transition-state theory on ωB97M-V//r2SCAN+rVV10 run on H-covered Si(001)-2×1 with unrebonded SB steps, reaction SiCl2(g) + H* → SiHCl2* (insertion in a surface bond) at a surface Si atom at a step's edge, 4.73 nm² surface cell (remark: not checked against measurements) finished: log10 of the rate coefficient in s⁻¹ for crossing the barrier out of the adsorbed state at 800 °C = 8.3, log10 of the rate coefficient in s⁻¹ for crossing the barrier out of the adsorbed state at 1000 °C = 8.9
transition-state theory on HSE06-D3(BJ)//r2SCAN+rVV10 run on hydroxylated α-cristobalite SiO₂(101) with 4.9 single silanols per nm², reaction O-H* + SiPh(OMe)3 → O-SiPh(OMe)2* + MeOH (first ligand exchange), 1.63 nm² surface cell (remark: r2SCAN+rVV10 missed its lab check on barriers; a higher saddle may lie on the way) finished: log10 of the rate coefficient in s⁻¹ for crossing the barrier out of the adsorbed state at 100 °C = -3.2, log10 of the rate coefficient in s⁻¹ for crossing the barrier out of the adsorbed state at 200 °C = 0.0, log10 of the rate coefficient in s⁻¹ for crossing the barrier out of the adsorbed state at 300 °C = 2.0, log10 of the rate coefficient in s⁻¹ for crossing the barrier out of the adsorbed state at 400 °C = 3.4
transition-state theory on rev-vdW-DF2//r2SCAN+rVV10 run on otherwise H-terminated Si₀.₅Ge₀.₅(001)-(2×1), coherently strained to Si (−2.0% strain), reaction SiH2Cl2(g) → SiH2Cl* + Cl* (dissociative adsorption) at the two atoms of one dimer (bare Si and bare Si), 2.36 nm² surface cell (remark: r2SCAN+rVV10 missed its lab check on barriers; one random arrangement of the alloy) finished: log10 of the rate coefficient in s⁻¹ for crossing the barrier out of the adsorbed state at 800 °C = 11.2, log10 of the rate coefficient in s⁻¹ for crossing the barrier out of the adsorbed state at 1000 °C = 11.3